Relaxed structures from a DFT study of these cases:
- an O vacancy with 2 N in place of 2 O beside it near the interface of amorphous Al2O3 on amorphous SiO2
- an O vacancy near the interface of amorphous Al2O3 on amorphous SiO2

They can include metastable forms and reference structures, such as a clean host or a free molecule. Learned potentials proposed many of the starting structures, and made any amorphous part.

A periodic cell (Al52O148Si35), relaxed in r2SCAN:
235
Lattice="11 0 0 0 11 0 0 0 24.3453" pbc="T T T"
O 2.859 6.291 0.121
Al 2.39 8.217 0.069
Al 5.23 1.015 0.173
Al 2.47 3.001 0.183
Si 7.126 7.42 0.235
O 1.086 1.95 0.419
Si 8.891 5.133 0.382
O 4.198 8.605 0.35
O 3.989 2.204 0.645
Al 5.972 4.803 0.55
O 2.372 10.149 0.636
Al 0.952 0.181 0.736
Al 10.527 2.805 0.799
O 9.379 1.58 1.062
O 7.624 4.334 1.102
O 6.053 6.531 1.135
Al 9.842 7.711 1.253
O 8.086 8.268 1.279
O 9.542 5.979 1.644
Al 3.849 9.891 1.614
O 5.074 0.145 1.741
O 2.606 4.004 1.714
O 1.849 7.799 1.714
Al 2.379 6.032 1.9
O 5.411 4.139 2.076
Al 4.04 3.107 2.287
O 10.949 3.581 2.318
Al 8.442 1.232 2.421
O 0.659 10.813 2.482
O 10.506 8.526 2.593
O 7.439 10.824 2.708
Al 1.279 9.086 2.828
Al 7.384 9.085 2.834
Al 7.08 4.09 2.941
Al 5.427 6.748 2.873
O 5.773 8.445 2.93
Al 10.323 5.132 3.024
O 7.05 2.25 3.059
O 3.708 6.351 3.118
Al 5.867 0.858 3.216
O 1.187 5.551 3.17
O 3.073 9.764 3.181
Al 1.281 3.7 3.545
O 4.377 1.987 3.616
O 8.746 4.191 3.637
O 9.595 1.357 3.797
Al 0.298 0.786 3.883
O 6.423 5.627 3.901
O 1.579 1.97 4.005
O 8.372 8.526 4.148
O 9.947 6.343 4.212
O 2.853 4.002 4.384
Al 10.17 8.059 4.352
O 0.956 8.574 4.517
Al 2.989 5.741 4.694
Al 3.844 10.225 4.679
O 5.522 10.851 4.674
Al 9.379 2.833 4.779
O 10.909 3.821 4.904
Al 3.169 2.275 4.997
Al 9.134 5.368 5.405
O 0.178 10.891 5.453
O 2.962 0.472 5.594
Al 6.204 6.009 5.733
O 3.513 8.775 5.652
O 4.38 5.758 5.77
Al 7.984 8.308 5.882
O 8.443 3.808 6.014
O 1.918 6.524 6.029
Al 1.814 8.277 5.985
O 7.952 6.449 6.082
O 6.118 7.823 6.13
O 8.092 10.255 6.106
Al 6.506 0.085 6.191
O 9.847 8.135 6.185
Al 9.6 0.2 6.309
O 9.973 1.933 6.277
Al 1.55 0.093 6.583
O 6.761 1.711 6.571
O 3.548 2.931 6.665
Al 10.765 3.678 6.812
O 10.321 5.415 6.759
Al 4.731 8.562 6.882
O 6.075 4.607 6.96
Al 7.193 3.261 7.111
Al 4.311 4.553 7.199
O 5.604 10.053 7.238
O 1.626 9.477 7.383
O 1.391 4.042 7.512
Al 9.826 6.914 7.593
Al 1.649 5.778 7.666
O 1.35 1.376 7.762
O 9.883 0.009 8.06
Al 2.522 2.8 8.234
O 3.358 5.758 8.259
O 0.464 6.932 8.427
O 10.103 3.117 8.46
O 8.777 8.245 8.457
O 4.008 8.77 8.517
Al 10.754 1.484 8.628
O 8.75 5.796 8.774
O 7.376 3.389 8.928
O 4.227 3.587 8.955
Al 2.427 9.368 9.027
Al 5.691 9.654 8.988
Al 8.907 9.89 9.065
O 7.283 10.476 9.281
Al 8.989 4.137 9.368
Al 7.805 7.135 9.423
O 6.235 7.973 9.624
O 5.024 0.13 9.738
Al 5.818 3.666 9.79
O 1.866 2.696 9.937
O 2.431 10.825 10.023
Al 3.638 5.306 10.088
O 1.695 5.398 10.199
Al 0.671 6.851 10.196
O 10.913 0.993 10.324
O 5.56 5.295 10.349
O 1.877 8.192 10.301
Al 6.653 0.674 10.523
O 9.553 9.867 10.675
Al 1.659 1.221 10.915
O 9.809 4.168 10.913
O 8.305 1.188 10.967
O 5.937 2.419 11.069
O 7.77 6.731 11.128
O 3.967 6.85 11.084
Al 4.034 10.787 11.147
Si 9.651 0.357 11.244
Al 5.835 6.959 11.185
O 10.31 7.226 11.156
Al 1.456 3.94 11.302
Si 2.903 7.955 11.621
O 3.276 4.113 11.681
O 3.672 9.286 11.911
O 5.802 10.921 11.951
O 3.118 0.965 12.113
Si 9.052 7.057 12.133
O 7.599 3.991 12.213
O 0.95 2.329 12.262
Si 9.183 4.281 12.407
Si 6.434 2.979 12.575
O 0.866 4.909 12.659
O 10.167 0.548 12.765
O 1.962 7.344 12.764
O 6.012 7.766 12.754
O 9.251 5.749 13.062
O 8.585 8.257 13.107
Si 10.761 1.957 13.346
O 5.303 3.89 13.286
Si 3.692 4.025 13.27
O 9.702 3.148 13.403
Si 6.102 0.25 13.51
O 6.842 1.709 13.497
Si 1.615 5.965 13.585
Si 3.259 1.105 13.755
Si 7.085 8.408 13.767
O 3.142 2.69 14.037
O 3.063 5.309 14.039
O 6.918 10.017 14.104
O 4.671 0.483 14.225
O 2.136 0.221 14.49
O 0.665 6.411 14.793
O 0.12 1.713 14.891
O 7.043 7.715 15.228
Si 1.054 0.629 15.632
Si 10.945 6.526 16.216
O 0.255 10.357 16.173
O 10.292 7.996 16.436
O 9.769 5.43 16.454
O 1.813 1.33 16.845
Si 6.84 7.833 16.823
O 5.355 7.296 17.187
O 1.095 6.31 17.318
Si 10.654 9.332 17.271
O 7.064 9.408 17.279
O 8.108 1.185 17.612
O 7.753 6.715 17.558
O 1.692 3.772 17.669
Si 8.802 5.509 17.765
O 3.171 8.349 17.902
O 8.149 4.005 17.967
O 9.41 9.985 18.044
Si 1.837 2.252 18.149
Si 7.921 10.58 18.069
Si 1.828 5.26 18.275
O 3.384 5.717 18.284
Si 4.191 7.136 18.263
O 0.669 8.959 18.457
Si 7.963 2.512 18.609
O 3.259 2.028 18.895
O 9.704 6.047 19.008
Si 2.17 9 18.986
O 0.697 1.77 19.22
O 2.561 10.529 19.228
O 6.479 2.268 19.254
O 7.228 10.739 19.538
O 1.079 5.225 19.722
O 4.724 7.303 19.802
Si 3.274 0.78 19.933
O 9.006 2.42 19.871
O 4.776 0.38 20.228
Si 6.285 0.919 20.159
Si 10.633 5.723 20.299
O 2.336 8.125 20.342
Si 0.733 1.387 20.814
Si 3.678 7.524 21.03
O 9.696 4.683 21.1
O 10.883 0.084 21.223
O 2.316 1.192 21.2
Si 9.517 3.115 21.261
O 10.95 6.833 21.393
O 0.001 2.565 21.642
O 6.585 1.265 21.677
O 3.389 6.168 21.848
O 4.33 8.602 22.037
O 9.899 8.967 22.177
O 8.466 2.831 22.454
Si 10.081 10.521 22.535
Si 0.001 7.86 22.63
O 8.644 0.22 22.77
Si 7.652 1.486 22.855
O 1.52 8.312 22.937
O 2.496 4.025 23.171
Si 3.428 5.328 23.223
Si 5.028 9.144 23.357
O 4.996 10.721 23.412
O 6.484 8.425 23.528
O 4.956 4.872 23.551
O 8.005 6.236 23.865
O 10.88 10.592 23.913
O 10.482 7.335 24.072
O 6.78 1.708 24.201
O 9.999 4.166 24.165
